[scattering in proportion to the density of states in r2SCAN] CuLi₃S₂ [P4̄m2], temperature: 300, doping: 19: Seebeck coefficient with 10¹⁹ electrons per cm³ at 300 K, with scattering in proportion to the density of states = -121 μV/K, Seebeck coefficient with 10¹⁹ holes per cm³ at 300 K, with scattering in proportion to the density of states = 339 μV/K